DFT results

| Formula | Case | Functional | Remark | Built-in voltage (top electron barrier minus bottom, at zero displacement field) [V] |
|---|---|---|---|---|
| short-circuited Mo(110)/Hf0.5Zr0.5O2(001)/Mo(110) capacitor with a polar Pca2_1 film | 8 cation planes thick, ordered alloy, bcc Mo strained to fit the film, single domain, polarization counted from cubic fluorite, with Si in place of all the outermost cations at its top interface | LDA on r2SCAN+rVV10 geometries | not checked against measurements; an interface reacted; such voltages were far off in lab checks, mostly with the wrong sign | -0.14 |
| a shorted capacitor of wurtzite Al0.67Sc0.33N (0001) between Pt(111) electrodes | 8 cation planes thick, ordered alloy with zigzag chains of the rarer cation, fcc Pt strained to fit the film, abrupt single-domain model, with 1 N removed and 1 O added for each outermost cation at its top interface | TASK on r2SCAN+rVV10 geometries | not checked against measurements; a band edge is near the Fermi level in r2SCAN+rVV10, so carriers may spill into the film; such voltages were far off in lab checks, mostly with the wrong sign | -1.25 |
| orthorhombic (Pca2_1) Hf0.5Zr0.5O2(001) ferroelectric capacitor with O-terminated RuO2(100) electrodes at zero bias | 8 cation planes thick, ordered alloy, rutile RuO2 strained to fit the film, abrupt single-domain model, polarization counted from cubic fluorite, with 1/2 N added for each outermost cation at its top interface | TASK on r2SCAN+rVV10 geometries | not checked against measurements; sensitive to spin; such voltages were far off in lab checks, mostly with the wrong sign | 0.71 |
| a shorted capacitor of polar (Pca21) Hf0.5Zr0.5O2 (001) between Ti-ended TiN(111) electrodes | 8 cation planes thick, ordered alloy, rock-salt TiN strained to fit the film, abrupt single-domain model, polarization counted from cubic fluorite, with Sc in place of all the outermost cations and 1/2 O removed for each outermost cation at its top interface | PBEsol on r2SCAN+rVV10 geometries | not checked against measurements; a band edge may be pinned at the Fermi level; electrons in the film probably pin an interface's barrier; such voltages were far off in lab checks, mostly with the wrong sign | 0.70 |
| shorted Hf0.5Zr0.5O2-based FeCAP (Pca21 phase, (111) orientation) with Rh(111) electrodes | 6 cation planes thick, ordered alloy, fcc Rh strained to fit the film, abrupt single-domain model, polarization counted from cubic fluorite, with 1/2 O added and 1/2 H added for each outermost cation at its top interface | LDA on r2SCAN+rVV10 geometries | not checked against measurements; such voltages were far off in lab checks, mostly with the wrong sign | 0.21 |
| a shorted capacitor of wurtzite AlN (0001) between Pt(111) electrodes | 8 cation planes thick, fcc Pt strained to fit the film, abrupt single-domain model, with 2/3 N added for each outermost cation at its top interface | r2SCAN+rVV10 | not checked against measurements; an electrode reconstructed; such voltages were far off in lab checks, mostly with the wrong sign | 0.01 |
| a shorted capacitor of tetragonal (P4mm) PbZr0.5Ti0.5O3 (001) between Pd(001) electrodes | 16 cation planes thick, ending in (Zr,Ti)O2 below and PbO above, ordered alloy, fcc Pd strained to fit the film, single domain | PBEsol on r2SCAN+rVV10 geometries | not checked against measurements; sensitive to the k-mesh; sensitive to spin; an interface reacted; such voltages were far off in lab checks, mostly with the wrong sign | 0.74 |